DFT results

[WC] trigonal Ag2CaS2 (P-3m1): computed VBM–CBM gap = 0.69 eV
[TM] Pd2CuSn (I4/mmm), -4.5% biaxial strain in the (010) plane: volume = 14.8 A^3/atom
[PET-MAD-S 1.6 (machine-learned potential)] triclinic Al2Cd2ZnTe6 (P1): volume = 32.9 A^3/atom
[HSE06] cubic ZnInF3 (Pm-3m): computed lowest direct band-gap energy E_dir = 3.980 eV
[GW (G₀W₀@HSE06)] rhombohedral BiGaMg2O6 (R3): computed VBM–CBM gap = 3.48 eV
[AM05] WMo (P21/m): computed VBM–CBM gap = 0.00 eV
[PBEsol] monoclinic Al2W3Si4 (C2) (remark: without LO-TO splitting): top zone-centre optical mode = 434 cm⁻¹
[PBEsol] trigonal InSc5N6 (P-3m1): formation energy = -1.71 eV atom⁻¹
[PBEsol] Al5AsSb4 (R3m): orientationally averaged effective hole mass (harmonic average) = 0.182 m_0, Hill-averaged shear modulus G_H = 30.05 GPa, isotropic Young's modulus in the Voigt–Reuss–Hill (VRH) scheme = 76.53 GPa, single-crystal elastic constant C11 = 101.0 GPa, single-crystal elastic constant C12 = 35.68 GPa
[MACE-MPA-0 (machine-learned potential)] monoclinic SnPbSSe (P2/m), biaxially strained by +0.8% in the (010) plane (remark: without LO-TO splitting): top zone-centre optical mode = 196 cm⁻¹
[PBEsol] trigonal MgBaPH (P3m1): lowest zone-centre optic mode frequency (negative when imaginary) = 133.9 cm⁻¹, ⟨ε_∞⟩ = 8.171, directionally averaged long-wavelength refractive index = 2.859, n_e − n_o = -0.053
[r2SCAN] monoclinic PdBaTe2O6 (C2/c): volume = 18.4 A^3/atom
[Stillinger-Weber (force field)] CdZn3SeS3 (Amm2): Hill-averaged shear modulus G_H = 36.44 GPa, isotropic Young's modulus in the Voigt–Reuss–Hill (VRH) scheme = 94.97 GPa, Γ-point frequency of the computational cell's topmost phonon branch = 449.1 cm⁻¹, ν (Hill average) = 0.303, speed of sound (longitudinal, polycrystalline) = 5.294 km s⁻¹, speed of sound (shear waves, polycrystal) = 2.814 km s⁻¹
[r2SCAN] tetragonal SnSe2 (I-42d), -3% [110] uniaxial strain: lowest zone-centre optic mode frequency (negative when imaginary) = 42.40 cm⁻¹
[SOGGA11] Nb2WTaC4 (Cm): density of electronic states g(E) within roughly 0.2 eV on either side of the Fermi level = 0.638 states/eV per atom
[HSE06] tetragonal Cd5OTe4 (I-4m2) (remark: without LO-TO splitting): top zone-centre optical mode = 268 cm⁻¹
[r2SCAN] Al2BP2As (P3m1), +1% biaxial strain in the (0001) plane, other dimensions held: computed lowest direct band-gap energy E_dir = 1.405 eV
[PET-MAD-S 1.6 (machine-learned potential)] V7Cr (I4/mmm), -1.5% biaxial strain in the (001) plane: volume = 12.9 A^3/atom
[rev-vdW-DF2] ZrHfSe2Te2 (P2/m) (remark: without LO-TO splitting): top zone-centre optical mode = 222 cm⁻¹
[PBEsol] tetragonal Ni2SrAs2 (I4/mmm), biaxially strained by +3% in the (100) plane: density of electronic states g(E) within roughly 0.2 eV on either side of the Fermi level = 0.612 states/eV per atom, strain energy = 14.54 meV/atom, ⟨σ_∥⟩ (tension positive) = 4.049 GPa
[BEEF-vdW] monoclinic FeReMn2B4 (Pm): formation energy = -0.39 eV atom⁻¹
[r2SCAN] HgCdS2 (Cm): density ρ = 6.091 g/cc, nearest-neighbor distance averaged over all atoms = 2.549 Å, a = 13.85 Å, lattice parameter b = 4.179 Å, c lattice constant = 7.217 Å, conventional unit cell angle β = 100.1 degrees
[r2SCAN] cubic Sc6Mg2BO (Fm-3m): volume = 19.7 A^3/atom
[PBEsol] Pd3Cu5 (Cmmm), +0.8% uniaxial strain along [001]: volume = 12.7 A^3/atom